At the r2SCAN level, silicon(IV) selenide (space group I-42d) shows a calculated band gap of 2.8 eV. Experiment gives SiSe2 (phase not stated) a band gap of 2.4 eV.